We ran DFT-r2SCAN on AgRh2Zr (P4/mmm, tetragonal) and found that its average Bader charge of Zr is 1.73 e, its average Bader charge of Rh is -0.72 e and its average Bader charge of Ag is -0.29 e.
When SrTlIO6 (P-31c, trigonal) is calculated with DFT-r2SCAN, the average Bader charge of Tl is 1.69 e, the average Bader charge of Sr is 1.72 e, the average Bader charge of I is 3.62 e and the average Bader charge of O is -1.17 e.
When Zn3IrCa2 (P6_3/mmc, hexagonal) is calculated with DFT-r2SCAN, the average Bader charge of Ca is 1.32 e, the average Bader charge of Ir is -1.69 e and the average Bader charge of Zn is -0.31 e.
When tetragonal spinel V2MnO4 (I4_1/a, tetragonal) is calculated with r2SCAN+U, the average Bader charge of Mn is 1.50 e, the average Bader charge of V is 1.93 e and the average Bader charge of O is -1.34 e.
We ran r2SCAN+rVV10 on URa4S6 (R-3c, rhombohedral) and found that its average Bader charge of Ra is 1.51 e, its average Bader charge of U is 2.06 e and its average Bader charge of S is -1.35 e.
We ran DFT-r2SCAN on Pt5RhSc2 (Pbam, orthorhombic) and found that its average Bader charge of Sc is 1.69 e, its average Bader charge of Rh is -0.28 e and its average Bader charge of Pt is -0.62 e.
We ran DFT-r2SCAN on Hf2MgN3 (Pnma, orthorhombic) and found that its average Bader charge of Mg is 1.72 e, its average Bader charge of Hf is 2.20 e and its average Bader charge of N is -2.04 e.
When VMgF5 (P2_1/c, monoclinic) is calculated with r2SCAN+U, the average Bader charge of Mg is 1.81 e, the average Bader charge of V is 2.14 e and the average Bader charge of F is -0.79 e.
When HfSc2Y (C2/m, monoclinic) is calculated with DFT-r2SCAN, the average Bader charge of Y is 0.29 e, the average Bader charge of Sc is 0.88 e and the average Bader charge of Hf is -2.06 e.
We ran DFT-r2SCAN on GdBaSi4N7 (P6_3mc, hexagonal) and found that its average Bader charge of Ba is 1.48 e, its average Bader charge of Gd is 2.07 e, its average Bader charge of Si is 3.13 e and its average Bader charge of N is -2.29 e.
We ran DFT-r2SCAN on La2CuAlS5 (Cmc21) and found that its average Bader charge of La is 1.91 e, its average Bader charge of Cu is 0.45 e, its average Bader charge of Al is 2.34 e and its average Bader charge of S is -1.32 e.
When PbXe3F18As2 (C2/m, monoclinic) is calculated with r2SCAN+rVV10, the average Bader charge of Pb is 1.74 e, the average Bader charge of As is 3.26 e, the average Bader charge of Xe is 1.28 e and the average Bader charge of F is -0.67 e.
We ran r2SCAN+rVV10 on TlCsSiSe3 (P-1, triclinic) and found that its average Bader charge of Cs is 0.81 e, its average Bader charge of Tl is 0.54 e, its average Bader charge of Si is 2.21 e and its average Bader charge of Se is -1.19 e.
When InPdIrMg (F-43m, cubic) is calculated with DFT-r2SCAN, the average Bader charge of Mg is 1.62 e, the average Bader charge of Ir is -1.52 e, the average Bader charge of Pd is -0.77 e and the average Bader charge of In is 0.67 e.
When SnZn5Au6 (P2/m, monoclinic) is calculated with DFT-r2SCAN, the average Bader charge of Au is -0.61 e, the average Bader charge of Zn is 0.61 e and the average Bader charge of Sn is 0.61 e.
We ran DFT-r2SCAN on GaInPd2Ti2 (P-6m2, hexagonal) and found that its average Bader charge of Ti is 1.23 e, its average Bader charge of Pd is -1.17 e, its average Bader charge of In is 0.00 e and its average Bader charge of Ga is -0.13 e.
We ran DFT-r2SCAN on ScMnCoC2 (I-4m2) and found that its average Bader charge of Sc is 1.64 e, its average Bader charge of Mn is 0.66 e, its average Bader charge of Co is 0.24 e and its average Bader charge of C is -1.26 e.
When Hf4C2Se (R-3m, rhombohedral) is calculated with DFT-r2SCAN, the average Bader charge of Hf is 1.46 e, the average Bader charge of C is -2.28 e and the average Bader charge of Se is -1.28 e.
We ran r2SCAN+rVV10 on ThLiRbS3 (Cmcm, orthorhombic) and found that its average Bader charge of Rb is 0.83 e, its average Bader charge of Li is 0.87 e, its average Bader charge of Th is 2.36 e and its average Bader charge of S is -1.35 e.
We ran DFT-r2SCAN on Sn3Zn4AuSr2 (P-4m2, tetragonal) and found that its average Bader charge of Sr is 1.40 e, its average Bader charge of Au is -0.98 e, its average Bader charge of Zn is -0.03 e and its average Bader charge of Sn is -0.56 e.
We ran DFT-r2SCAN on PtAu (Cmmm) and found that its average Bader charge of Pt is -0.06 e and its average Bader charge of Au is 0.06 e.
When InNi2S3 (P-3m1, trigonal) is calculated with DFT-r2SCAN, the average Bader charge of Ni is 0.54 e, the average Bader charge of In is 0.93 e and the average Bader charge of S is -0.67 e.
When In2Zn2RbF7 (R32, rhombohedral) is calculated with DFT-r2SCAN, the average Bader charge of Rb is 0.93 e, the average Bader charge of Zn is 1.45 e, the average Bader charge of In is 0.85 e and the average Bader charge of F is -0.79 e.
When AlFeV2 (I4/mmm, tetragonal) is calculated with DFT-r2SCAN, the average Bader charge of V is 0.31 e, the average Bader charge of Fe is -1.13 e and the average Bader charge of Al is 0.51 e.